Calculated properties

ScInF6 (R-3, No. 148); DFT (LDA) (remark: doubtful: it relaxed to a cell whose proportions differ from the given one's by over 8%); ΔE_mix vs. R-3c InF3 and R-3c ScF3 3.552 meV per atom